Computed values

| Compound | Symmetry | Theory | Result |
|---|---|---|---|
| YRuAl | Pnma | r²SCAN | width of hyperbolic range 0.00 eV; mean interband ε2 from 800 to 2500 nm 45 |
| Y2AgGa3 | P3m1 | r²SCAN | unscreened plasma energy of free electrons 2.52 eV; least unscreened plasma energy over polarisations 1.48 eV; lowest plasmon 13.44 eV; sunlight absorbed by an opaque piece 45 %; daylight through a 10 nm film 17 %; width of hyperbolic range 0.06 eV |
| trigonal CsAgRhF6 | P312, No. 149 | r²SCAN | volume 20.8 Å³ per atom |
| monoclinic C8H20N6S2 | Cc, No. 9 | r2SCAN+rVV10 | electron density of states mass 8.4 m_e; effective density of conduction states at 300 K 6.1e+20 per cm³; distance to the next conduction band 0.00 eV; hole mass 43 m_e; hole density of states mass 19 m_e; effective density of valence states at 300 K 2.1e+21 per cm³ |
| Y4N2S3 | Pnnm | r²SCAN | field gradient Vzz (N) 1.16 ×10²¹ V/m²; field gradient's asymmetry (N) 0.38; quadrupole coupling size (N) 0.573 MHz; highest NQR line (N) 0.485 MHz |
| monoclinic Na2NiInO4 | P2/m, No. 10 | r2SCAN+U | magnetisation 0.13 T; spin polarisation at Fermi level 100 % |
| YNi2P2 | P4/nmm | r²SCAN | nearest neighbours (Ni–P) 2.24 Å; nearest neighbours (Y–P) 2.99 Å |
| monoclinic Tl3Er2ScTe6 | C2/m, No. 12 | r2SCAN+rVV10 | formation energy -1.17 eV per atom |
| orthorhombic Hf4Zn3Al | Pmm2, No. 25 | r²SCAN | volume 18.3 Å³ per atom |
| K2CdNp3O12 | P-1 | r2SCAN+U | energy above hull 100 meV/atom; density 5.35 g/cm³ |
| Sr2Mn2O4Se | Pnma | r²SCAN | elastic constant (C44) 20.5 GPa; elastic constant (C55) 44.5 GPa; elastic constant (C66) 28.8 GPa |
| rhombohedral CsTl2LaCl6 | R3, No. 146 | r2SCAN+rVV10 | mean electron effective mass 31.00 electron masses |
| BaMg10Zn2 | Fmmm | r²SCAN | colour CIELAB (L*) 92; colour CIELAB (a*) 0.00; colour CIELAB (b*) 1; colour CIELAB (C*) 1 |
| monoclinic AuMo6Te6 | C2, No. 5 | r2SCAN+rVV10 | states at the Fermi level 0.35 per eV per atom |
| orthorhombic C8H5KO4 | Pca21, No. 29 | r2SCAN+rVV10 | bulk over shear modulus 2.47; longitudinal sound speed 3.72 km/s; transverse sound speed 1.91 km/s; mean sound speed 2.14 km/s; Debye temperature 287 K; minimum lattice thermal conductivity 0.85 W/(m K) |
| tetragonal NbZnAl2 | P4/mmm, No. 123 | r²SCAN | interband ε2 (3 eV) 14; interband ε2 (5 eV) 14 |
| SrCuScTe2Se | Cmcm | r2SCAN+rVV10 | distance to the next valence band 0.07 eV |
| orthorhombic IrPd2Al2 | Cmmm, No. 65 | r²SCAN | theoretical band gap with spin-orbit coupling 0.00 eV |
| SrCa2BiN | P4/mmm | r2SCAN+rVV10 | shear modulus 48.2 GPa; Young's modulus 113 GPa; Poisson ratio 0.17; density 5.23 g/cm³; hydrostatic bulk modulus 56.5 GPa; universal anisotropy index 0.09 |
| Ti3CrAl2 | Cmmm | r²SCAN | elastic constant (C44) 97.0 GPa; elastic constant (C55) 95.0 GPa; elastic constant (C66) 36.7 GPa |
| Ca2Mg3 | P4/mmm | r²SCAN | formation energy -0.05 eV per atom |
| triclinic C40H24F4N2O8Rh2 | P-1, No. 2 | r2SCAN+rVV10 | mean electron effective mass 3.10 electron masses |
| monoclinic CsBaVS4 | P21/m, No. 11 | HSE | theoretical band gap 2.48 eV |
| KH4Cl5 | I41/a | r²SCAN | hole mass (in the ab plane) 4.7 m_e; hole mass (along c) 16 m_e |